Calculated properties

Q: What does PET-MAD-S 1.6 (machine-learned potential) give for monoclinic GeMg₂Pb₃Sn₂Te₈ (C2/m)?
A: The lowest zone-centre optic mode frequency (negative when imaginary) is -49.88 cm⁻¹.

Q: What does MACE-MPA-0 (machine-learned potential) give for CoPd2AuIn2 (P-4m2)?
A: The lowest zone-centre optic mode frequency (negative when imaginary) is 39.29 cm⁻¹.